Crystal; Space group; System; Functional; Remark; Result
SmPdZn; P-62m; (20-21) surface; DFT-r2SCAN; -; γ_surf 1.17 J m⁻²
Hf3Al3C (211) surface; Fd-3m, No. 227; -; DFT-r2SCAN; -; γ_surf 1.94 J m⁻²
Mg2CdTe3; Imm2, No. 44; temperature: 300; r²SCAN+rVV10; -; κL along c at 300 K (r2SCAN-BTE) 5.11 W/(m K)
orthorhombic LaGaO3 (120) surface; Pnma, No. 62; -; DFT-r2SCAN; -; γ_surf 1.30 J m⁻²
Sr2GaGeP; P21/m, No. 11; -; Boltzmann equation in r²SCAN; -; "fraction of the phonon thermal conductivity carried by interband tunneling at 300 K (r2SCAN BTE) 4.33 %; lattice thermal conductivity anisotropy ratio κ_max/κ_min at 300 K (BTE, r2SCAN) 3.20; minimum over directions of the lattice thermal conductivity κl at 300 K from r2SCAN Boltzmann transport 1.33 W/(m K); mean relative phonon linewidth at 300 K (BTE, r2SCAN) 1.64 %; r2SCAN BTE lattice thermal conductivity at 300 K, averaged over x, y and z 2.36 W/(m K)"
BeAl2SiN4 (010) surface; Pmn21, No. 31; -; DFT-r2SCAN; -; γ_surf 2.40 J m⁻²
defect chalcopyrite CdIn2Se4; I-4, No. 82; -; r²SCAN+rVV10; -; ΔEf -0.71 eV per atom
BaCuV2O7; Pnma, No. 62; -; r²SCAN+U; -; "calculated Kane energy parameter of the lowest vertical band-to-band transition 0.00 eV; calculated energy of the absorption threshold above the fundamental gap 0.39 eV; birefringence Δn at 589 nm 0.130; n(589 nm) 2.29"
TmZr2Pb; Cmcm, No. 63; -; DFT-r2SCAN; 4f levels left out; calculated VBM–CBM gap 0.00 eV
AgPtF6; P-1, No. 2; -; DFT-HSE06; -; calculated lowest direct bandgap 1.79 eV
D022 TiAl3; I4/mmm; (110) surface; DFT-r2SCAN; -; E_vac − EF 4.18 eV
MgHfO3; R-3, No. 148; element: O; harmonic phonons in HSE06 (as a correction to r²SCAN's); -; "lowest ω_opt(Γ) from HSE06 (< 0 if imaginary) 131 cm⁻¹; highest zone-centre mode wavenumber from HSE06 neglecting LO/TO splitting 676 cm⁻¹; lowest phonon frequency at cell-doubling wavevectors (HSE06, negative if imaginary) 78 cm⁻¹; largest imaginary phonon frequency (HSE06, given as negative, 0 if none) 0 cm⁻¹; phonon ω_max (HSE06) 715 cm⁻¹; average phonon frequency (HSE06) 364 cm⁻¹"